Calculated properties

Mo10B4AsP (No. 97); r²SCAN; density of states within about 0.4 eV of the Fermi level: 0.635 states/eV per atom; shear modulus (Hill average): 123.1 GPa; Young's modulus (Hill average): 322.2 GPa; energy of mixing from Mo5B2P and Mo5B2As in the I4/mcm structure: 1.239 meV/atom; Poisson's ratio (Hill average): 0.309; longitudinal speed of sound in a polycrystal: 6.975 km/s
Al4Ga3AgCa2 (No. 21), Si-for-Ga substitution (4-fold site), site fraction 1/9; HSE03; density of states within about 0.4 eV of the Fermi level: 0.229 states/eV per atom
Hf3BaN4 (No. 194), C-for-N substitution (3-fold site), site fraction 1/24; r2SCAN+SOC; density of states within about 0.4 eV of the Fermi level: 0.250 states/eV per atom
SnTi2NbS8 (No. 5); HSE06+D3(BJ); density of states within about 0.4 eV of the Fermi level: 0.241 states/eV per atom
Al4Cu5Ni (No. 8), neutral Al vacancy (next to 2 Al, 8 Cu and 1 Ni), 30 atoms per supercell; TM; density of states within about 0.4 eV of the Fermi level: 0.349 states/eV per atom
TlIr2U2 (No. 127); EV93; density of states within about 0.4 eV of the Fermi level: 1.852 states/eV per atom; spin polarisation near the Fermi level: 53.15 %; largest spin moment on one atom: 1.595 μB
BiIn2Ni3 (No. 187); HSE12; density of states within about 0.4 eV of the Fermi level: 0.276 states/eV per atom
Co17ScMo6 (No. 5); HSE06; density of states within about 0.4 eV of the Fermi level: 0.570 states/eV per atom